Computed values

According to harmonic transition-state theory on rev-vdW-DF2, the reaction CH2OH* → HCHO* + H* on Ru(10-15) (remark: this method missed its lab check on barriers) has a log10(k_f/s⁻¹) at 200 °C of 8.8, a log10(k_f/s⁻¹) at 300 °C of 9.5, a log10(k_f/s⁻¹) at 400 °C of 10.1 and a log10 of the backward rate constant in site⁻¹ s⁻¹ at 300 °C and unit coverages of 3.8.
At the harmonic transition-state theory on r2SCAN+rVV10//rev-vdW-DF2 level, CH3CHC(C)O(ads) → CH2CHC(C)O(ads) + H(ads) on the Mo(321) surface (remark: the same calculation in rev-vdW-DF2 missed its lab check on barriers) shows a log10(k_f/s⁻¹) at 200 °C of 10.3, a log10(k_f/s⁻¹) at 300 °C of 10.8, a log10(k_f/s⁻¹) at 400 °C of 11.1 and a log10 of the backward rate constant in site⁻¹ s⁻¹ at 300 °C and unit coverages of 2.3.
At the harmonic transition-state theory on rev-vdW-DF2 level, CCO* → CO* + C* on Rh(111) (remark: this method missed its lab check on barriers) shows a log10(k_f/s⁻¹) at 200 °C of 7.6, a log10(k_f/s⁻¹) at 300 °C of 8.4, a log10(k_f/s⁻¹) at 400 °C of 9.1 and a log10 of the backward rate constant in site⁻¹ s⁻¹ at 300 °C and unit coverages of 2.0.